Q: What does r²SCAN on r²SCAN+rVV10 geometries give for a surface Ru atom (bonded to 9 Ru, and to N of the adsorbate; 1.1 Å below the adsorbate-free surface's top heavy atom) beside intact adsorbed HNEtMe on Ru(0001) with a quarter monolayer of atomic oxygen adsorbed at hcp hollows in a (2×2) arrangement (coverage 0.99 × 10¹⁴ cm⁻²)?
A: The initial-state Bader charge of Ru (no core hole) is 0.13 e and the Bader atomic charge q(Ru) in the core-hole final state, hole charge counted is -0.17 e.